DFT results

- (101) surface of α-cristobalite SiO2 with 4.9 Q³ silanols per nm², reaction O-AlH2(NMe3)* + H2O → O-AlH(OH)(NMe3)* + H2 (co-reactant's ligand exchange; following O-H* + AlH3(NMe3) → O-AlH2(NMe3)* + H2; the grafted Al is bonded to one O of the surface), slab area 1.63 nm² per cell: transition-state theory on rev-vdW-DF2//r²SCAN+rVV10 (remark: r2SCAN+rVV10 missed its lab check on barriers; a higher saddle may lie on the way) log10 of the rate constant of crossing the barrier in s⁻¹ (from the adsorbed state, 300 °C) 8.0, log10 of the rate constant of crossing the barrier in s⁻¹ (from the adsorbed state, 400 °C) 8.5
- CdF2(111), ligand transfer F* + BCl3 → Cl* + BFCl2, which hands Cl to a top Cd atom (originally bonded to 7 F), 1.50 nm^2 surface supercell: transition-state theory on r²SCAN+rVV10 (remark: this method missed its lab check on barriers; a barrierless path may exist; the saddle may be that of another motion) log10 of the rate constant of crossing the barrier in s⁻¹ (from the adsorbed state, 150 °C) 10.7, log10 of the rate constant of crossing the barrier in s⁻¹ (from the adsorbed state, 250 °C) 11.0, log10 of the rate constant of crossing the barrier in s⁻¹ (from the adsorbed state, 350 °C) 11.3